First-principles data

compound & symmetry & theory & result \\
\hline
Mo₂TiC₃ & I4/mmm & DFT-r2SCAN & density 7.416 g/cm³; mean distance to the nearest neighbour 2.123 Å; lattice constant a 3.080 Å; lattice constant c 13.02 Å; mean distance from the Mo site to its 6 nearest neighbours 2.177 Å \\
Mg₂Y₃Ag & P4/mmm & DFT-r2SCAN & density of states within about 0.2 eV of the Fermi level 0.894 states/eV per atom; Drude plasma energy (mean over directions) 3.318 eV; Drude plasma energy (in the basal plane) 3.340 eV; Drude plasma energy (along c) 3.274 eV; resistivity times mean free path, ρλ (mean over directions) 15.84 10⁻¹⁶ Ω m²; resistivity times mean free path, ρλ (in the basal plane) 15.58 10⁻¹⁶ Ω m² \\
Na₂MgCl₄ & Cmmm & r2SCAN+D4 & volume 23.7 Å³ per atom \\
AuNi₂Zn & I4̄m2 & r2SCAN+rVV10 & formation energy -0.07 eV per atom \\